Calculations on Co$_3$Ir$_2$PtTi$_2$ in C2/m with HSE06 hybrid DFT yield a calculated VBM–CBM gap of 0.00 eV.

Calculations on N$_3$ScY$_2$ in Immm with r2SCAN meta-GGA yield a calculated VBM–CBM gap of 0.50 eV.

With mBEEF, we obtain for MgO$_6$TaV in Cm a calculated VBM–CBM gap of 2.80 eV.

Calculations on a (100) thin film of AlCaSiZn$_2$ (~12 Å thick ({100} of the parent tetragonal lattice)) with vdW-DF-cx yield a calculated VBM–CBM gap of 0.00 eV.

With r2SCAN meta-GGA, we obtain for Ag$_3$CaY$_5$ in Amm2 a calculated VBM–CBM gap of 0.00 eV.

With HSE06 hybrid DFT, we obtain for a (0001) slab of Hg in P6$_3$/mmc (13.3 Å thin film) a calculated VBM–CBM gap of 0.00 eV. As measured, bulk Hg (solid, R-3m) has a band gap of 0 eV (a metal, no gap).

With WC, we obtain for AsBaCdF in P4/nmm a calculated VBM–CBM gap of 1.02 eV.

Calculations on MgAg2SnTe3Se in Cm with HSE06 hybrid DFT yield a calculated VBM–CBM gap of 0.82 eV.

Calculations on C$_4$Fe$_2$LuMn$_2$Sc in C2 with DFT (PBEsol) yield a calculated VBM–CBM gap of 0.00 eV.

Calculations on an isolated sheet of GeI$_4$Pb in C2/m (2-layer-thick film) with rVV10 yield a calculated VBM–CBM gap of 2.08 eV.

With HSE06 hybrid DFT, we obtain for the (001) surface of Na2Li2IrO4 in C2/m (6.0 Å film) (remark: doubtful: a missing or small moment may come from starting with too little spin, or none) a calculated VBM–CBM gap of 0.00 eV.

Calculations on a (001) slab of CuMnPt$_3$ in Cmcm (3.9 Å thin film) with PBEsol+DMFT (remark: not the ground state) yield a calculated VBM–CBM gap of 0.00 eV.

Calculations on a (100) slab of Ba$_2$Ge$_2$OY$_2$ in I4/mmm (7.0 Å thin film) with HSE06 hybrid DFT yield a calculated VBM–CBM gap of 0.00 eV.

Calculations on FeGaMn in I4mm with HSE06 hybrid DFT yield a calculated VBM–CBM gap of 0.00 eV.

With optB86b-vdW, we obtain for B$_2$IrPt$_2$ in C2/m a calculated VBM–CBM gap of 0.00 eV.

With vdW-DF2, we obtain for the (010) surface of Ir2S3 in Pbcn (12.0 Å film) (remark: doubtful: the gap is so narrow that the bands may be crossed or inverted) a calculated VBM–CBM gap of 0.10 eV.